Compound  Space group  Case  Functional  Defect formation enthalpy ΔH<sub>f</sub> [eV]
CdAl<sub>4</sub>P<sub>4</sub>Se  R3m  neutral P monovacancy (V<sub>P</sub>) (site 3 of 4), 40-atom host supercell, chemical potentials taken from the elemental phases  r2SCAN+D3(BJ)-ATM  4.64